Calculated properties

Sc4C2As in Cmcm, wavelength: 633, thickness: 10; PBEsol, from the optical spectrum; free-carrier plasma energy: 1.84 eV
B2 cobalt aluminide; r2SCAN, from the optical spectrum; free-carrier plasma energy: 4.22 eV
Nd6 Zn5 in No. 139, wavelength: 633, thickness: 10; PBEsol, from the optical spectrum; free-carrier plasma energy: 3.33 eV
C3 V4 in No. 65; r2SCAN, from the optical spectrum; free-carrier plasma energy: 3.88 eV
ScMg3Pt4 in Pmma; r2SCAN, from the optical spectrum; free-carrier plasma energy: 5.96 eV
As3 In4 Te1 in No. 121; r2SCAN+rVV10, from the optical spectrum; free-carrier plasma energy: 3.58 eV
Os1 Pa2 in No. 140; r2SCAN+rVV10, from the optical spectrum; free-carrier plasma energy: 4.45 eV
In1 Ni2 O4 in No. 227; r2SCAN, from the optical spectrum; free-carrier plasma energy: 1.72 eV
P4 Rh6 Y1 in No. 174; r2SCAN, from the optical spectrum; free-carrier plasma energy: 2.13 eV
Ga1 Se4 Ta4 Te4 in No. 216, wavelength: 633, thickness: 10; r2SCAN+rVV10, from the optical spectrum; free-carrier plasma energy: 0.62 eV
Ta1 W2 in No. 69; r2SCAN+rVV10, from the optical spectrum; free-carrier plasma energy: 7.13 eV
Al2 Cu3 La1 in No. 65; r2SCAN, from the optical spectrum; free-carrier plasma energy: 5.00 eV
N2 Ta1 Zr3 in No. 166; r2SCAN, from the optical spectrum; free-carrier plasma energy: 4.01 eV
VO2(B) in C2/m; r2SCAN, from the optical spectrum; free-carrier plasma energy: 1.51 eV
Al8 Co1 Y2 in No. 123, wavelength: 633, thickness: 10; r2SCAN, from the optical spectrum; free-carrier plasma energy: 4.52 eV
In8S in I4/mmm; r2SCAN, from the optical spectrum; free-carrier plasma energy: 5.96 eV
Pd1 Pr1 Sb1 in No. 194; r2SCAN, from the optical spectrum; free-carrier plasma energy: 1.87 eV
Tm1 Zn3 in No. 62; r2SCAN, from the optical spectrum; free-carrier plasma energy: 3.99 eV
Ni4 Sn2 Sr1 in No. 140; r2SCAN+rVV10, from the optical spectrum; free-carrier plasma energy: 3.43 eV
Ir2 Mn1 in No. 139; r2SCAN, from the optical spectrum; free-carrier plasma energy: 5.15 eV
Cu3 Ge1 Li2 in No. 166; r2SCAN, from the optical spectrum; free-carrier plasma energy: 6.14 eV
Al3 N1 Ti5 in No. 193; r2SCAN, from the optical spectrum; free-carrier plasma energy: 2.40 eV
Al3 Co4 Ge1 in No. 47; r2SCAN, from the optical spectrum; free-carrier plasma energy: 4.35 eV
N1 Ti6 in No. 162; r2SCAN, from the optical spectrum; free-carrier plasma energy: 2.24 eV